Calculated properties

Crystal & Case & Method & Remark & Result \\
\hline
amorphous Ga-Zn oxide (Ga:Zn = 2:1) & Zn atom (neighbours O at 1.95, 1.96, 2.03 and 2.46 Å; nearest metal Zn at 3.01 Å; 2.07 Å from the defect) at an O vacancy with one H 3.0 Å away (charge 0; as H on metal; the missing O was bonded to 2 Ga and 2 Zn; the metals nearest to the vacant site are Ga at 1.9 Å, Zn at 2.1 Å, Ga at 2.1 Å, Zn at 3.2 Å and Ga at 3.2 Å) & r2SCAN & a learned potential made the glass; this form is never the stable one in HSE06 & site-projected s spin magnetisation (PAW sphere) 0.012 electrons; p-electron spin moment of the atom within its PAW sphere 0.012 electrons; d-orbital spin population in the atom's PAW sphere 0.006 electrons \\
amorphous InGaZnO4 of low density (5.53 g/cm³) & Ga atom (neighbours O at 1.87, 1.92, 1.96 and 2.01 Å; nearest metal Zn at 2.76 Å; 2.02 Å from the defect) with the most spin in its sphere at an O vacancy with one H 2.6 Å away (charge 0; as H on metal; the missing O was bonded to 1 Ga and 3 Zn; the metals nearest to the vacant site are Ga at 2.0 Å, Zn at 2.3 Å, Zn at 2.6 Å, Zn at 2.8 Å and Zn at 3.3 Å) & r2SCAN & a learned potential made the glass; the structure isn't a minimum in HSE06; it may ionize in a larger cell; this form is never the stable one in HSE06 & site-projected s spin magnetisation (PAW sphere) 0.071 electrons; p-electron spin moment of the atom within its PAW sphere 0.056 electrons; d-orbital spin population in the atom's PAW sphere 0.008 electrons \\
amorphous indium gallium zinc oxide with an atomic ratio of In:Ga:Zn = 1:1:4 & O atom (neighbours Zn at 1.95 Å (which has 4 O), Zn at 1.95 Å (4 O), Zn at 1.98 Å (3 O), Zn at 2.03 Å (4 O); 2.63 Å from the defect) at an O vacancy (charge +1; the missing O was bonded to 4 Zn; nearest metals Zn at 1.8 Å, Zn at 2.1 Å, Zn at 3.1 Å, Zn at 3.2 Å and In at 3.4 Å) & LAK on r2SCAN geometries & a learned potential made the glass; it may ionize in a larger cell; this form is never the stable one in HSE06 & site-projected s spin magnetisation (PAW sphere) 0.009 electrons; p-electron spin moment of the atom within its PAW sphere 0.057 electrons \\
amorphous indium gallium zinc oxide with an atomic ratio of In:Ga:Zn = 1:1:2 & In atom (neighbours O at 2.04, 2.09, 2.12, 2.16 and 2.17 Å; nearest metal Zn at 3.00 Å; 3.94 Å from the defect) at an O vacancy holding one H (charge 0; as H on metal; the missing O was bonded to 3 In and 1 Zn; nearest metals Zn at 1.9 Å, In at 2.0 Å, In at 2.3 Å, In at 2.6 Å and Zn at 3.7 Å) & r2SCAN & a learned potential made the glass; it may ionize in a larger cell; this form is never the stable one in HSE06 & site-projected s spin magnetisation (PAW sphere) 0.006 electrons; p-electron spin moment of the atom within its PAW sphere 0.004 electrons; d-orbital spin population in the atom's PAW sphere 0.001 electrons \\
amorphous gallium zinc oxide with an atomic Ga:Zn ratio of 5:1 & H atom (neighbours Ga at 1.71 Å (which has 4 O), Zn at 1.74 Å (3 O); nearest O at 2.61 and 2.64 Å) at an O vacancy holding one H (charge 0; as H on metal; the missing O was bonded to 2 Ga and 1 Zn; nearest metals Ga at 1.8 Å, Zn at 2.0 Å, Ga at 2.2 Å, Ga at 2.6 Å and Ga at 2.8 Å) & LAK on r2SCAN geometries & a learned potential made the glass; it may ionize in a larger cell; this form is never the stable one in HSE06 & site-projected s spin magnetisation (PAW sphere) 0.025 electrons \\
amorphous indium gallium zinc oxide with an atomic ratio of In:Ga:Zn = 1:4:1 & H atom (neighbours Ga at 1.57 Å (which has 4 O); nearest O at 2.48 and 2.48 Å) at an O vacancy with one H 2.3 Å away (charge 0; as H on metal; the missing O was bonded to 1 In and 2 Ga; the metals nearest to the vacant site are Ga at 1.7 Å, Ga at 2.0 Å, In at 2.2 Å, Zn at 3.1 Å and Ga at 3.2 Å) & HSE06 on r2SCAN geometries & a learned potential made the glass; this form is never the stable one in HSE06 & site-projected s spin magnetisation (PAW sphere) 0.030 electrons \\